DFT results

At the DFT (r2SCAN) level, a neutral missing silicon atom (9-fold site) in Ce₅Si₃ (I4/mcm) (32-atom cell) shows a net spin moment of the cell of 22.31 μB and a largest spin moment on one atom of 1.094 μB.
At the DFT (r2SCAN) level, a (010) surface slab of Bi₇La₃ (about 13 Å thick, with Sb for the outermost Bi) shows a work function of 3.60 eV.
At the hybrid DFT (HSE06) level, a neutral missing nickel atom in CuNiMo (P6̄m2) (36-atom cell) shows a density of states within about 0.4 eV of the Fermi level of 0.342 states/eV per atom.
At the DFT (r2SCAN) level, a (100) slab of Pd₂La₂Mg₃ (C2/m) (4.8 Å film) shows a surface energy of 0.99 J/m2.
At the DFT (r2SCAN) level, SnNb₄Ca₄Ge₃ (Amm2) shows a mean distance from Sn to its 9 nearest neighbours of 3.018 Å.
According to DFT (LDA), a substitutional oxygen impurity at the fluorine site in PrSF (P4/nmm) (25% O) has a net spin moment of the cell of 7 μB and a largest spin moment on one atom of 1.794 μB.
At the hybrid DFT (HSE06) level, a neutral missing zirconium atom (17-fold site) in Pb₃Zr₅P (P6₃/mcm) (36-atom cell, from the pure elements) (remark: doubtful: it includes the strain energy of another functional's geometry) shows a defect formation energy of 2.87 eV.
According to DFT (r2SCAN), Al₃BNP₃ (Cm) has a lattice constant a of 11.69 Å, a lattice constant b of 3.507 Å, a lattice constant c of 6.177 Å and a β of the conventional cell of 99.01 °.
At the MACE-MPA-0 (machine-learned potential) level, a substitutional gold impurity at the bismuth site (6-fold site) in pilsenite (Bi₄Te₃) (R3̄m) (1 in 16) shows a substitution energy of 0.49 eV.
According to DFT-PBEsol, cerium disulfide (CeS₂) (P4/nmm) has a lattice constant a of 4.005 Å and a lattice constant c of 7.532 Å. In experiments on CeS2 (P4/nmm), a = 4.09 Å (tetragonal (pseudocubic)).
At the v2-sregTM level, Pd₂IrLa₃Mg₃ (P6̄2m) shows a density of states within about 0.2 eV of the Fermi level of 0.680 states/eV per atom.
According to DFT-PBEsol, a (010) surface slab of Al₂Ga₃NP₄ (about 8 Å thick (on the ordered crystal's own axes), with Sb for the outermost P) has a mean distance to the nearest neighbour of 2.197 Å, a height between the outermost atoms of 7.277 Å and a distance from a replaced site to the nearest atom of the rest of the film of 2.552 Å.
At the PET-OMat-S (machine-learned potential) level, IrCuS₂ (P2₁/m) shows a bulk modulus of 97 GPa.
According to SevenNet-0 (machine-learned potential), Y₂CaTe₃ (P3̄m1) (remark: without LO-TO splitting) has a top optical phonon of 149 cm-1.
According to rev-vdW-DF2, a (100) slab of RuWV (P4/nmm) (6.1 Å film) (remark: doubtful: it includes the strain energy of another functional's geometry) has a surface energy of 3.38 J/m2.
At the vdW-DF-cx level, cubic perovskite BaNbO3 (Pm-3m) (remark: doubtful) shows a density of states within about 0.4 eV of the Fermi level of 0.291 states/eV per atom.
At the EAM (force field) level, TaW5Mo6 (Immm) shows a bulk modulus of 282 GPa.
At the TASK level, a (101̄0) slab of IrTa₃Zr₂ (P6₃/mmc) (9.5 Å film) shows a density of states within about 0.2 eV of the Fermi level of 0.953 states/eV per atom.
At the hybrid DFT (HSE06) level, Cd₂Ag₃CuI₈ (C2) shows a density of 5.026 g/cm³, a mean distance to the nearest neighbour of 2.768 Å, a lattice constant a of 9.185 Å, a lattice constant b of 12.74 Å, a lattice constant c of 9.189 Å and a β of the conventional cell of 90.04 °.
At the r2SCAN+rVV10 level, Ag substituting for Cu in La5CuBi3 (P63/mcm) (1 in 4) shows a density of states within about 0.4 eV of the Fermi level of 0.978 states/eV per atom.
According to DFT-PBEsol, Ta2Nb3V2N7 (P3m1) has an energy of formation of -1.33 eV/atom.
At the DFT-PBEsol level, a (100) slab of AlAg₃La (I4mm) (4.3 Å film) shows a work function of 3.82 eV.
According to PBEsol+D3(BJ), a neutral O vacancy (site 3 of 4) in Mg3Zn4O7 (Imm2) (28-atom cell, from the pure elements) (remark: doubtful: it includes the strain energy of another functional's geometry) has a defect formation energy of 4.69 eV.
According to hybrid DFT (HSE06), IrCoCu₂S₄ (Pm) has a computed band gap of 1.43 eV.
According to rVV10, SnTiNb₂S₄Se₄ (C2/m) has a density of states within about 0.4 eV of the Fermi level of 0.433 states/eV per atom and an energy of mixing from NbSnS2Se2 and NbTiS2Se2 in the P-3m1 structure of 20.94 meV/atom.
At the DFT (r2SCAN) level, LaSeO₃F (P1̄) shows a computed band gap of 4.63 eV.
At the r2SCAN+D3(BJ) level, a sheet of HgBr2 (P-3m1) (2 layers) shows an electron affinity of 4.98 eV.
According to DFT (r2SCAN), a substitutional silicon impurity at the gallium site (site 1 of 5) in Ga₇CuBa₂ (Cmm2) (1 in 21) (remark: doubtful) has a density of states within about 0.4 eV of the Fermi level of 0.317 states/eV per atom.
According to hybrid DFT (HSE06), a (110) slab of BiCu₃Se₄ (Pmn2₁) (10.4 Å film) has a density of states within about 0.2 eV of the Fermi level of 0.485 states/eV per atom.
At the DFT-PBEsol level, a substitutional sulfur impurity at the selenium site in Tl₂Pd₃Se₂ (R3̄m) (1 in 8) shows a substitution energy of -0.12 eV.
According to DFT (LDA), CaMg4Rh (Pmma) has a density of states within about 0.4 eV of the Fermi level of 0.521 states/eV per atom.
At the hybrid DFT (HSE06) level, a (112̄0) slab of Al₂InPSb₂ (P3m1) (4.3 Å film) shows a mean distance to the nearest neighbour of 2.499 Å, a distance between the film's outermost nuclei of 3.234 Å and a shortest distance between two atoms of 2.293 Å.